Simulation summary

When ZnCdMgS3 [No. 1] is calculated with r2SCAN, the effective mass of electrons is 0.22 m₀.
We ran TASK on AlGa2B2P5 [No. 160] and found that its effective mass of electrons is 0.38 m₀.
When NbTaSc2O8 [No. 3] is calculated with HSE06, the effective mass of electrons is 1.99 m₀.
When PbGa2Te4 [Cccm] is calculated with r2SCAN+SOC, the effective mass of electrons is 0.21 m₀.